We ran transition-state theory on ωB97M(2)//PBE0-D3(BJ) on the gas-phase reaction Si(NMe2)3(OiPr) → Si(NMe2)3(OH) + propene (remark: not checked against measurements) and found that its log10(k∞/s⁻¹) at 200 °C is -15.4, its log10(k∞/s⁻¹) at 300 °C is -10.3 and its log10(k∞/s⁻¹) at 400 °C is -6.7.

When cleavage on the (100) plane of MoSi2 (space group I4/mmm) (C11b structure, with a stepped cut in a cell of 3.20 × 15.63 Å) is calculated with RPBE on rescaled r2SCAN geometries (remark: not checked against measurements), the work of cleavage into two relaxed surfaces with the energetically most favourable structure found at the r2SCAN level is 4.66 J m⁻².

When an additional H atom in a-Ti60Ni40 (single cell, lowest-energy site, Ti neighbors at 1.85, 1.87, 1.89 and 1.89 Å, no ZPE) is calculated with r2SCAN (remark: this method missed its lab check on diffusion barriers; a learned potential made the glass), the energy of solution per solute atom at the most favorable site with respect to gas-phase H2 is -0.78 eV.

When the gas-phase dissociation ReCl2 → ReCl + Cl is calculated with r2SCAN-D4//ωB97X-D3(BJ) (remark: not checked against measurements; includes a large, rough spin-orbit shift; a ground state's spin is unsure), the ΔE_diss(0 K) is 4.77 eV.

We ran HSE06 on r2SCAN+rVV10 geometries on N in place of O at the 180° domain wall on (100) in tetragonal PbTiO3 (with a and b clamped to SrTiO3, charge -1, defect at (0, 0.5, 0.5) of the non-polar parent's cell, one defect per 65 Å² of wall, wall moving held flat) (remark: not checked against measurements; may not be converged with the cell's length) and found that its clean-wall barrier for an equal wall area is 0.402 eV.

When the removal of one surface atom as GeBr2(g) on clean p(2×2)-reconstructed Ge(100) surface with asymmetric (buckled) dimers after uptake of 4.7 HBr/nm² (surface area of 1.28 nm² per cell) is calculated with RPBE//r2SCAN+rVV10 (remark: not checked against measurements; a rebuilt layer, which a real surface needn't reach; an upper bound), the lowest removal energy found among the sites, with any ligands supplied by the surface is 0.80 eV.

When a (100) superlattice of rutile TiO2 and GeO2 (1 and 1 cation planes in turn, stress-free, space group Cmmm, the ideal rutile cell's axes) is calculated with PBEsol on r2SCAN+rVV10 geometries (remark: not checked against measurements), the average a-axis dynamical effective charge of titanium is 4.86 e, the average Ti Born charge Z* parallel to b is 4.86 e, the average Born effective charge of Ti along the c axis is 7.57 e, the average a-axis dynamical effective charge of germanium is 5.14 e, the average Ge Born charge Z* parallel to b is 5.14 e and the average Born effective charge of Ge along the c axis is 4.45 e.

When the Al–N complex (AlZn–NO) in monoclinic indium gallium zinc oxide (InGaZnO4) (space group P2/m, monoclinic) (cation-ordered structure, lowest-energy configuration for each charge state) is calculated with DD-r2SCAN (remark: the supercell may bias an open shell's anisotropy; not checked against measurements), the lowest eigenvalue of the elastic dipole tensor in charge state +1, with the Fermi level at the VBM (positive for lattice expansion) is -4.4 eV, the intermediate principal value of the force dipole tensor (elastic dipole, positive for dilation of the crystal) in the +1 charge state, EF at the valence band top is -3.3 eV and the largest principal value of the elastic dipole tensor in charge state +1 with the Fermi level at the VBM (positive for lattice expansion) is 3.2 eV.

We ran ωB97M-V//ωB97X-D3(BJ) on the gas-phase dissociative ionization e⁻ + PhCOOH → C7H5O2⁺ (SMILES [O]C(=O)c1ccccc1) (rearranged) + H + 2 e⁻ (parent molecule: benzoic acid) and found that its reaction threshold energy from thermochemistry at 0 K is 11.99 eV.

We ran DD-r2SCAN on the Li–H complex (Li_Mg–H_i) in rock-salt magnesium monoxide (most stable configuration of each charge state) (remark: not checked against measurements) and found that its minimum principal component of the elastic dipole tensor for q = 0 (positive = expansive) is -0.9 eV, its middle principal value of the elastic dipole tensor Pij at q = 0 (positive = expands the crystal) is 1.5 eV and its maximum eigenvalue of the elastic dipole tensor Pij for q = 0 (positive = expansive) is 5.8 eV.

When a-In-Ga-Zn-O (In:Ga:Zn = 1:2:1) containing an H_i defect (realization no. 4 of the 171-atom cell, electron chemical potential at the CBM, atomic reference ½H2) is calculated with HISS (remark: a learned potential made the glass; not checked against measurements; includes a lasting rearrangement of the glass), the lowest formation energy over all sites for a hydroxyl next to two trapped electrons at charge -1 is 0.47 eV.

When aluminum–ligand bond scission Al(N(CH3)2)Cl2* → AlCl2* + N(CH3)2* on Al/Rh-terminated RhAl(110) is calculated with r2SCAN+rVV10//rev-vdW-DF2 (remark: this method puts whole depositions too far uphill), the ΔE_rxn (species adsorbed separately) is 0.44 eV.

When a-TiO2(101) (a = anatase), initially bare, with 3.4 O per nm² each replaced by 2 F (surface area of 1.16 nm² per cell) is calculated with r2SCAN+rVV10 (remark: from a provisional projection), the pre-modification mean ICOHP of the back bonds to O that survive, at surface Ti that becomes bonded to 1 added F is -3.76 eV and the mean ICOHP of the intact Ti–O back bonds after modification, for surface Ti bonded to 1 added F is -4.35 eV.

When a C atom (in C2H5; bonded to 2 H and C, and to Ir of the surface) of reacted ZnEt2 (split into C2H5Zn (on Ir) and C2H5 (on Ir)) on Ir(111) surface with a 1/4 ML (2×2) oxygen overlayer in fcc hollow sites (adsorbate coverage of 0.98 per nm²) is calculated with r2SCAN on r2SCAN+rVV10 geometries (remark: other products may be lower), the net Bader charge of the carbon atom in the ground state is -0.15 e, the final-state Bader charge of C, including the core-hole charge is -1.08 e and the change in adsorbate Bader electron population from the ground state to the core-hole state (overestimates electron transfer) is 0.76.

We ran r2SCAN on the (111) coherent twin boundary in cubic elemental silicon (Si) (space group Fd-3m, cubic) (2% biaxial compressive strain in the plane) (remark: not checked against measurements) and found that its planar fault energy is 5.4 mJ/m².

When a C atom (bonded to 2 H, C and Si) of intact adsorbed Si(nPr)Cl3 on Ru(0001) slab with an ordered (2×2) overlayer of O adatoms in threefold hcp positions (¼ monolayer) (adsorbate coverage of 0.99 per nm²) is calculated with r2SCAN+rVV10 (remark: at best metastable, as a reacted form is lower), the interatomic distance between bonded C and H atoms is 1.10 Å, the bond length d(C-C) is 1.53 Å, the interatomic distance between bonded C and Si atoms is 1.85 Å and the perpendicular height above the outermost heavy atom of the adsorbate-free substrate is 2.5 Å.

When a Zn atom (bonded to 5 O at 1.98 to 2.45 Å) in amorphous In-Ga-Zn oxide (In:Ga:Zn = 5:1:6) (defect-free, quenched sample 4) is calculated with r2SCAN (remark: such values missed their lab check; a learned potential made the glass; the sign means little, as η is near 1), the QCC C_Q for Zn-67 is -22.4 MHz and the quadrupole asymmetry parameter η is 0.93.

When a Cu atom occupying a Si lattice site (CuSi) in 3C-carborundum (charge state 0, 3 unpaired spins) is calculated with PBEsol (remark: from a small supercell, whose images affect the defect strongly), the Cu–C interatomic distance (4 closest C neighbours) is 1.99 Å and the Cu–C bond-stretching stiffness for each of the 4 C atoms closest to Cu is 4.9 eV/Å².

We ran ωB97M-V//ωB97X-D3(BJ) on the gas-phase dissociation GaCl2(dmae)⁺ → GaCl(dmae)⁺ + Cl (dmae: 2-dimethylaminoethoxo) (remark: not checked against measurements) and found that its dissociation energy at 0 K is 1.60 eV.

When the gas-phase reaction e + GeH2FCl → GeH2F + Cl⁺ + 2e is calculated with PBE0-D3(BJ)//ωB97X-D3(BJ) (remark: not checked against measurements), the reaction threshold energy from thermochemistry at 0 K is 17.12 eV.

We ran PBE0-D3(BJ)//ωB97X-D3(BJ) on the gas-phase dissociative ionization e⁻ + ZrO(OH)2 → ZrO(OH)⁺ + OH + 2 e⁻ (remark: not checked against measurements) and found that its reaction threshold energy from thermochemistry at 0 K is 11.79 eV.

We ran PBEsol ΔSCF on r2SCAN geometries on the vacancy–H complex (V_Sn–H_i) in rutile tin(IV) oxide (space group P4_2/mnm, tetragonal) (charge -3, atom: O with 1 H at 0.99 Å and 2 Sn at 2.05 to 2.09 Å, 1.0 Å from the defect) (remark: such values missed their lab check) and found that its O 1s BE shift vs. pristine crystal is 0.11 eV.

We ran scalar-relativistic CCSD(T) on an isolated pair of neutral Cl and Ti atoms (lowest electronic state found, relative to the separate atoms) (remark: not checked against measurements; less sure, as one determinant describes the pair poorly) and found that its potential energy of interaction with the atoms 1.6 Å apart is 2.366 eV.

When the gas-phase reaction SbF2 → SbF + F is calculated with a collision-limit estimate on r2SCAN-D4//PBE0-D3(BJ) (remark: not checked against measurements), the log10 of the upper limit to the high-pressure-limit rate constant (s⁻¹) at 200 °C is -33.2, the log10 of the upper limit to the high-pressure-limit rate constant (s⁻¹) at 300 °C is -24.6 and the log10 of the upper limit to the high-pressure-limit rate constant (s⁻¹) at 400 °C is -18.6.

We ran PW6B95-D3(BJ)//ωB97X-D3(BJ) on the gas-phase abstraction Ir(acac)(CO)2 + CH3 → Ir(CH3C(O)CHC(CH2)O)(CO)2 + CH4 (acac: acetylacetonate) (remark: the same calculation in ωB97M-V missed its lab check on activation energies) and found that its enthalpic barrier at 298 K from infinitely separated reactants along the doublet reaction path is 27.0 kJ mol⁻¹.

We ran DD-r2SCAN on a N atom occupying an O lattice site (NO) in α-quartz germanium(IV) oxide (space group P3_121, trigonal) (most stable configuration of each charge state) (remark: the supercell may bias an open shell's anisotropy; not checked against measurements) and found that its formation energy sensitivity to equibiaxial tensile strain in the (001) plane for the defect with charge 0, ∂E_form/∂ε is -8 meV/%, its rate of change of the formation energy with uniaxial-stress tensile strain along [100], q = 0, lowest value over orientations is -17 meV/% and its rate of change of the formation energy with uniaxial-stress tensile strain along [100], q = 0, highest value over orientations is 5 meV/%.

When a Si3≡Si• dangling bond near the Al2O3/Si(001) interface (0.9 Å into the Si from interface 1, the upper (001) face of Si against Al2O3, total charge 0, reaction: Si• + NH3 → Si-NH2 + H) is calculated with r2SCAN + harmonic transition-state theory (remark: one path at one site in one model; the bonds that change differ from those named; the released atom ends up bonded, not free; only H's modes are counted; no tunnelling; not checked against measurements), the forward H/D kinetic isotope effect at 125 °C is 7.2 and the forward H/D kinetic isotope effect at 400 °C is 3.1.

We ran r2SCAN on InAs (F-43m) with a substitutional silicon concentration of 1.1×10²¹ cm⁻³ (6.25% of the arsenic sublattice) (periodic impurity array (q = 0), undoped r2SCAN+rVV10 latt. params., w/o SOC) (remark: not checked against measurements) and found that its impurity potential seen by holes 0.26 eV from EV at a crystal momentum transfer of 0.73 Å⁻¹ (rms matrix element × V_cell) is 98 eV Å³.

We ran ωB97M-V/SMD//B3LYP-D4 on Si–O scission by OH⁻(aq) at the SiF2-O linkage of the ring cluster SiF2O(SiH2O)2 representing strained SiO2 (3 added explicit waters, c(etchant) = 1 mol/L, along the associative path) (remark: this method missed its lab check) and found that its electronic part (gas phase) of the Gibbs activation barrier at 25 °C is 11.4 kJ mol⁻¹, its contribution of implicit solvation to the free energy of activation at 25 °C is 28.2 kJ mol⁻¹, its ZPE correction to the activation free energy at 25 °C is -2.5 kJ mol⁻¹, its thermal enthalpy contribution to the Gibbs free energy of activation at 25 °C is -2.2 kJ mol⁻¹ and its entropic barrier −TΔS‡ at 25 °C is 2.4 kJ mol⁻¹.

When t-ZrO2:Ba (P42/nmc) with 3.12% Ba on the cation sublattice and 1.56% charge-compensating V_O on the O sublattice (in-plane cell vectors of the polar phase's (001) plane scaled by 0% biaxial strain, own orientation of lowest energy, one special quasi-random Zr31BaO63 cell) is calculated with HSE06 on r2SCAN+rVV10 geometries (remark: the same calculation in r2SCAN+rVV10 missed its lab check), the energy difference from the polar Pca2_1 film, E − E_film(Pca2_1) is 33.6 meV per formula unit.

We ran PBEsol on r2SCAN+rVV10 geometries on polar orthorhombic Pca2₁ Hf0.5Zr0.5O2 with Al on an Hf site paired with a vacant O site at the 180° domain wall on (010) (tetragonal pattern maintained, in-register polar layers, cation planes alternating along the c axis, defect charge +1, sites (0, 0, 0) and (-0.25, -0.25, -0.25) in nonpolar parent coordinates, O site with CN = 3, DW area per defect 53 Å²) (remark: not checked against measurements; the defect partly reverses its neighbours; uncorrected for its images' field, which can attract the wall) and found that its energy difference between the two domains (absolute value) is 0.638 eV.

We ran HSE06 ΔSCF on r2SCAN+rVV10 geometries on a Cl atom (in Cl3Zr; bonded to Zr) of reacted ZrCl4 (split into Cl3Zr (on Hf and O) and Cl (on Hf)) on surface-hydroxylated m-HfO2(-111) (2.3 OH_t and 2.3 OH_br per nm²) (adsorbate coverage of 0.76 per nm²) (remark: its lab check passed, but had no case like this; other products may be lower) and found that its Cl 2p3/2 core-level binding energy (CLBE, from the surface's pre-adsorption vacuum level, aligned to one measured peak) is 203.34 eV.